Calculated properties

| formula | symmetry | case | functional | remark | result | experiment |
|---|---|---|---|---|---|---|
| WRhCd₂ | Fm-3m | in the unit cell of MnRhCd₂ | DFT (LDA) | - | average DOS within approximately ±0.2 eV of the Fermi level 1.968 states/eV per atom; average electron speed at the Fermi level 1.549 10⁵ m/s | - |
| TiReS2Se2 | P-6m2 | - | DFT (r2SCAN) | - | average DOS within approximately ±0.2 eV of the Fermi level 0.507 states/eV per atom; spin polarization P close to the Fermi level 81.56 %; largest local magnetic moment (spin contribution) 0.656 μB | - |
| HfCoPtSi₂ | Cmme | - | DFT (PBEsol) | - | average DOS within approximately ±0.2 eV of the Fermi level 0.519 states/eV per atom; spin polarization P close to the Fermi level 5.43 %; largest local magnetic moment (spin contribution) 0.132 μB | - |
| palladium ditelluride | P-3m1 | at 1.5 GPa | DFT (PBE) | - | average DOS within approximately ±0.2 eV of the Fermi level 0.487 states/eV per atom; average electron speed at the Fermi level 6.609 10⁵ m/s | - |
| AgCuAl₄ | P4/mmm | at 2.5 GPa | WC | - | average DOS within approximately ±0.2 eV of the Fermi level 0.279 states/eV per atom | - |
| CoPdPt₂Ge₂Si₂ | I4mm | - | DFT (PBE) | - | average DOS within approximately ±0.2 eV of the Fermi level 0.210 states/eV per atom | - |
| W₃Nb₂ | C2/m | in the unit cell of W₃Mo₂ | DFT (PBE) | - | average DOS within approximately ±0.2 eV of the Fermi level 0.457 states/eV per atom | - |
| Cu₂TlSe₂ | I4/mmm | biaxially strained by -2.4% in the (100) plane | LDA (VWN) | - | average DOS within approximately ±0.2 eV of the Fermi level 0.466 states/eV per atom | - |
| TaW2 | I4/mmm | - | DFT (PBE) | - | average DOS within approximately ±0.2 eV of the Fermi level 0.389 states/eV per atom; average electron speed at the Fermi level 7.601 10⁵ m/s; G_H 119.4 GPa; VRH Young's modulus 311.6 GPa; elastic modulus C11 446.9 GPa; elastic modulus C12 178.2 GPa | - |
| ordered Ta₀.₅Nb₀.₅P | P3m1 | - | optB88-vdW | doubtful | average DOS within approximately ±0.2 eV of the Fermi level 0.411 states/eV per atom | - |
| NiAuSn₈ | C222 | uniaxial strain ∥ [001]: +4.5%, transverse dimensions constant | vdW-DF2 | - | average DOS within approximately ±0.2 eV of the Fermi level 0.442 states/eV per atom | - |
| Ti4C3N | R-3m | -2.25% biaxial strain in the (0001) plane | WC | - | average DOS within approximately ±0.2 eV of the Fermi level 0.228 states/eV per atom | - |
| SnCuO2 | P4mm | - | DFT (LDA) | - | average DOS within approximately ±0.2 eV of the Fermi level 0.417 states/eV per atom; average electron speed at the Fermi level 3.390 10⁵ m/s | - |
| WC-type tantalum arsenide | - | - | DFT (LDA) | - | average DOS within approximately ±0.2 eV of the Fermi level 0.145 states/eV per atom | - |
| W₂MoCrN₄ | P-3m1 | - | AM05 | doubtful: the average over energy may be far from the value at the Fermi level itself, and can even change the other way | average DOS within approximately ±0.2 eV of the Fermi level 0.479 states/eV per atom | - |
| HfS2 | P63/mmc | - | DFT (LDA) | doubtful | average DOS within approximately ±0.2 eV of the Fermi level 0.145 states/eV per atom | - |
| rock-salt titanium carbide | - | at 9 GPa | DFT (r2SCAN) | - | average DOS within approximately ±0.2 eV of the Fermi level 0.126 states/eV per atom; melting temperature 3566 K | TiC (fcc, Fm-3m) at ambient pressure: melting point 3140 °C |
| Ca₂CoAg | P4/mmm | biaxially strained by -2% in the (001) plane | DFT (PBEsol) | doubtful | average DOS within approximately ±0.2 eV of the Fermi level 0.736 states/eV per atom; spin polarization P close to the Fermi level -30.41 % | - |
| antiperovskite Co₃ZnC | - | - | WC | - | average DOS within approximately ±0.2 eV of the Fermi level 0.756 states/eV per atom; spin polarization P close to the Fermi level -52.83 %; largest local magnetic moment (spin contribution) 0.373 μB | - |
| copper(I) telluride | Fm-3m | at 3 GPa | DFT (PBE) | doubtful | average DOS within approximately ±0.2 eV of the Fermi level 0.043 states/eV per atom | - |
| PbSiGe₆ | Amm2 | uniaxial strain ∥ [010]: +1.6%, transverse dimensions constant | DFT (PBEsol) | doubtful: the k-mesh, or the interpolation on it, may be too coarse | average DOS within approximately ±0.2 eV of the Fermi level 0.084 states/eV per atom | - |
| PtHg₃Se₃Te | P4/mmm | in the unit cell of PtPb₃Se₃Te | RPBE | doubtful | average DOS within approximately ±0.2 eV of the Fermi level 0.641 states/eV per atom | - |
| ordered Ta₀.₅Nb₀.₅As₀.₅P₀.₅ | Imm2 | at 10 GPa | LAK | - | average DOS within approximately ±0.2 eV of the Fermi level 0.139 states/eV per atom | - |
| ThNi₂H₂ | P6/mmm | - | DFT (PBEsol) | - | average DOS within approximately ±0.2 eV of the Fermi level 0.540 states/eV per atom | - |